Simulation summary

zinc-blende SiGe (F-43m), Cr on Si's site, an ordered alloy, charge -1, spin 3/2, about C3v symmetry, nucleus: Cr with 4 Ge at 2.45 to 2.46 Å, part of the defect and with the most spin | PBEsol on HSE06 geometries (remark: not checked against measurements; may be spin-contaminated) | quadrupole coupling eQVzz/h of ⁵³Cr 16.9 MHz